Computed values

With DFT-PBEsol, we obtain for the (001) surface of Ni5Cu6 (space group C2/m) (10.7 Å film) a work function of 4.54 eV.
Calculations on a two-dimensional crystal of trigonal Ga2Mn2Se5 (space group P-3m1, #164) (1L) with r2SCAN+rVV10 (remark: not the ground state) yield a work function of 4.06 eV.
Calculations on the tetragonal WTi2(110) surface (space group I4/mmm, #139) (film thickness 13.5 Å) with DFT-HSE06 yield a work function of 4.65 eV.
With DFT-HSE06, we obtain for the tetragonal AlCuBaSi2(100) surface (space group I-4m2, #119) (film thickness 4.3 Å) a work function of 2.91 eV.